PBEsol predicts that rhombohedral lithium strontium niobium oxide (LiSr3NbO6) (R-3c, No. 167) has a bulk modulus of 100 GPa.
r²SCAN gives orthorhombic Al2FeSiN4 (Pmn21, No. 31) a bulk modulus of 209 GPa.
PBEsol predicts that Rb3BaIn2Hf2SbO12 (P3m1) has a bulk modulus of 137 GPa.
r²SCAN gives barium oxyapatite (Ba10O25P6) a bulk modulus of 61 GPa.
r2SCAN+rVV10 predicts that Sc5Sb4Te (Immm) has a bulk modulus of 72 GPa.
r²SCAN predicts that hexagonal titanium tantalum boride (TiTa2B6) (P6/mmm, No. 191) has a bulk modulus of 300 GPa.
PBEsol gives orthorhombic tantalum osmium boride (Ta2OsB2) (Pmmn, No. 59) a bulk modulus of 312 GPa.
r²SCAN predicts that triclinic Al3Mg5CaK3P8 (P1, No. 1) has a bulk modulus of 49 GPa.
r2SCAN+U predicts that monoclinic lutetium magnesium nickel oxide (Lu2MgNiO6) (P21/c, No. 14) has a bulk modulus of 190 GPa.
r2SCAN+rVV10 predicts that monoclinic cesium gallium telluride (CsGa3Te4) (P2/m, No. 10) has a bulk modulus of 18 GPa.
r²SCAN gives TaFeSn (F-43m) a bulk modulus of 149 GPa.
r²SCAN predicts that Ti29O14N21 (R-3) has a bulk modulus of 174 GPa.
r²SCAN gives rhombohedral Mg2Ba2As2Se (R-3m, No. 166) a bulk modulus of 46 GPa.
r2SCAN+rVV10 gives rhombohedral indium sulfide (In2S) (R-3m, No. 166) a bulk modulus of 42 GPa.
r2SCAN+rVV10 gives rhombohedral strontium yttrium nitride (Sr2YN2) (R-3m, No. 166) a bulk modulus of 49 GPa.
r2SCAN+rVV10 gives tetragonal strontium tantalum oxide (Sr2TaO4) (I4/mmm, No. 139) a bulk modulus of 150 GPa.
r²SCAN predicts that pyrochlore Tl2Ge2O7 has a bulk modulus of 208 GPa.
r²SCAN predicts that trigonal lanthanum erbium oxide (LaErO3) (P3m1, No. 156) has a bulk modulus of 135 GPa.
r²SCAN predicts that cubic lanthanum copper aluminum oxide (LaCu3Al4O12) (Im-3, No. 204) has a bulk modulus of 227 GPa.
r²SCAN predicts that triclinic Y2O6 (P-1, No. 2) has a bulk modulus of 139 GPa.
r²SCAN predicts that V2Te (Pmmn) has a bulk modulus of 74 GPa.
r2SCAN+rVV10 predicts that Hf2Te (P4/nmm) has a bulk modulus of 51 GPa.
r2SCAN+rVV10 predicts that tetragonal InTlTeO6 (P42nm, No. 102) has a bulk modulus of 170 GPa.
r²SCAN predicts that triclinic titanium nitride (Ti5N4) (P-1, No. 2) has a bulk modulus of 244 GPa.
r²SCAN gives tetragonal titanium ruthenium iridium germanide (Ti2RuIr2Ge2) (I-42d, No. 122) a bulk modulus of 217 GPa.
r²SCAN gives monoclinic Al2Zn2LiAsS4 (C2, No. 5) a bulk modulus of 63 GPa.
r²SCAN gives orthorhombic gadolinium lutetium oxide (GdLuO3) (Pnma, No. 62) a bulk modulus of 160 GPa.
r²SCAN predicts that cubic La-Fe-Pd compound La2FePd6 (Fm-3m, No. 225) has a bulk modulus of 116 GPa.
r²SCAN predicts that orthorhombic barium cerium zirconium nitride (BaCe2ZrN4) (Cmmm, No. 65) has a bulk modulus of 135 GPa.
r2SCAN+U gives triclinic Ba4Mn4CrO28P7 (P1, No. 1) a bulk modulus of 56 GPa.
r2SCAN+rVV10 predicts that trigonal SrHfB2O6 (P-31c, No. 163) has a bulk modulus of 117 GPa.
r²SCAN gives cubic iridium aluminum silicide (Ir7Al6Si8) (Im-3m, No. 229) a bulk modulus of 192 GPa.